Calculated properties

Ag2ThAs2 (P-3m1, No. 164) / r²SCAN / static dielectric constant 24.2
LiTmO2 (I41/amd) / r²SCAN / static dielectric constant 20.6
BeCu2I4 (I-42m, No. 121) / r2SCAN+rVV10 / static dielectric constant 6.2
tetragonal scheelite BiVO4 (I41/a) / r²SCAN / static dielectric constant 74.9 [measured: BiVO4 (monoclinic scheelite): static permittivity 68 (ceramic, at microwave frequency)]
Tl4CaF6 (R-3) / r²SCAN / static dielectric constant 15.8
KCuO (I4/mmm) / HSE / static dielectric constant 6.0
SnNaP (R3m, No. 160) / r²SCAN / static dielectric constant 13.2
RbBeBr3 (Immm) / r2SCAN+rVV10 / static dielectric constant 5.8
ZnBr2O4 (I-42d, No. 122) / r²SCAN / static dielectric constant 6.8
CsIO3 (R3m, No. 160) / HSE / static dielectric constant 6.8
VHgO3 (P-1, No. 2) / r2SCAN+rVV10 / static dielectric constant 15.6
BeBaGeO4 (I-4, No. 82) / r²SCAN / static dielectric constant 9.0